Compound  System  Functional  Remark  Result
hydroxylated anatase TiO2(001), with 4.7 terminal OH per nm²  C atom (in C8H26N4Zr; bonded to 3 H and N; one of 8 alike) of reacted Zr(NMe2)4 (turned into C8H26N4Zr (with H2 from the slab, on O)), coverage 0.78 per nm²  r2SCAN+rVV10  the real surface's full reconstruction is left out; other products may be lower  bond length C-H 1.09 Å; bond length C-N 1.48 Å; height above the adsorbate-free surface's top heavy atom 2.6 Å
Ru(0001) with 1 ML of H in fcc sites  C atom (in a molecule with no bond to the surface; bonded to 2 H, C and Al; one of 3 alike) of intact adsorbed AlEt3, θ = 0.99 nm⁻²  r2SCAN+rVV10  -  bond length C-H 1.10 Å; bond length C-C 1.53 Å; bond length C-Al 1.97 Å; height above the adsorbate-free surface's top heavy atom 3.8 Å